DFT results

crystal; symmetry; system; theory; result
AgCd2Ce(110) surface; Fm-3m, No. 225; d_slab = 5.0 Å; HISS; "density of states within about 0.2 eV of the Fermi level 0.253 states/eV per atom; spin polarisation near the Fermi level 21.66 %; largest spin moment on one atom 1.005 μB"
Al3Ru2(110) surface; I4/mmm, No. 139; d_slab = 8.7 Å; DFT (r2SCAN); density of states within about 0.2 eV of the Fermi level 0.427 states/eV per atom
AlY(110) surface; Pm-3m, No. 221; d_slab = 7.6 Å; DFT (PBEsol); density of states within about 0.2 eV of the Fermi level 1.095 states/eV per atom
BiCoCuIn(010) surface; Pmc21, No. 26; d_slab = 11.0 Å; hybrid DFT (HSE06); density of states within about 0.2 eV of the Fermi level 0.386 states/eV per atom
Ti3Ir2Pt; -; (101) film, about 11 Å thick ({301} on the underlying tetragonal axes), with Co for the outermost Ir; DFT (PBEsol); "density of states within about 0.2 eV of the Fermi level 0.887 states/eV per atom; spin polarisation near the Fermi level 6.32 %; largest spin moment on one atom 0.533 μB"
Sn3CuO4; Amm2; sheet, 1 layer; DFT (LDA); density of states within about 0.2 eV of the Fermi level 0.108 states/eV per atom
MoN4Ta3(110) surface; P2/m, No. 10; d_slab = 12.5 Å; DFT (r2SCAN); density of states within about 0.2 eV of the Fermi level 0.378 states/eV per atom
CoGa4Ru2Sc(11-20) surface; R-3m, No. 166; d_slab = 4.2 Å; DFT (PBEsol); "density of states within about 0.2 eV of the Fermi level 0.790 states/eV per atom; spin polarisation near the Fermi level -40.21 %; largest spin moment on one atom 0.860 μB"